CaLaRu2Sn2 (P4mm) by r²SCAN -> stiffness coefficient c11 144 GPa, stiffness coefficient c12 60.3 GPa, stiffness coefficient c13 32.7 GPa, stiffness coefficient c33 99.1 GPa, stiffness coefficient c44 20.0 GPa, stiffness coefficient c66 70.3 GPa
C6H10CoO6 (C2/c) by r²SCAN+U+rVV10 -> stiffness coefficient c44 21.6 GPa, stiffness coefficient c55 23.2 GPa, stiffness coefficient c66 18.0 GPa, stiffness coefficient c15 17.9 GPa, stiffness coefficient c25 -2.0 GPa, stiffness coefficient c35 14.6 GPa
Rh5LaGe2 (Immm, orthorhombic) by r²SCAN -> stiffness coefficient c44 37.0 GPa, stiffness coefficient c55 101 GPa, stiffness coefficient c66 51.4 GPa
InY6Se3S2 (C2/m, monoclinic) by r²SCAN -> stiffness coefficient c44 77.6 GPa, stiffness coefficient c55 38.6 GPa, stiffness coefficient c66 30.8 GPa, stiffness coefficient c15 20.7 GPa, stiffness coefficient c25 -12.2 GPa, stiffness coefficient c35 -10.9 GPa
BiMnO3 (C2/c) by r²SCAN+U -> stiffness coefficient c11 195 GPa, stiffness coefficient c12 59.0 GPa, stiffness coefficient c13 82.0 GPa, stiffness coefficient c22 160 GPa, stiffness coefficient c23 53.3 GPa, stiffness coefficient c33 233 GPa
mixed-valence perovskite AuCsI3 by r²SCAN+rVV10 -> stiffness coefficient c11 30.0 GPa, stiffness coefficient c12 17.9 GPa, stiffness coefficient c13 4.5 GPa, stiffness coefficient c33 35.1 GPa, stiffness coefficient c44 4.2 GPa, stiffness coefficient c66 10.1 GPa
Ca4ZnGa3 (Pmm2) by r²SCAN -> stiffness coefficient c11 33.6 GPa, stiffness coefficient c12 31.2 GPa, stiffness coefficient c13 27.7 GPa, stiffness coefficient c22 89.0 GPa, stiffness coefficient c23 23.0 GPa, stiffness coefficient c33 69.6 GPa
K2PbCr2O8 (R-3m) by r²SCAN -> stiffness coefficient c11 68.2 GPa, stiffness coefficient c12 33.4 GPa, stiffness coefficient c13 30.7 GPa, stiffness coefficient c33 92.2 GPa, stiffness coefficient c44 19.4 GPa, stiffness coefficient c14 0.0 GPa